First-principles data

crystal; symmetry; case; method; result
Al2NiSc; Cmcm; +1.2% uniaxial strain parallel to [100]; PET-OMAD-S (machine-learned potential); "strain energy E_s 0.625 meV/atom; axial stress under uniaxial loading (tensile positive) 1.079 GPa"
LaAlHfO5; C2/c; -; LAK; electron band mass 0.66 m_e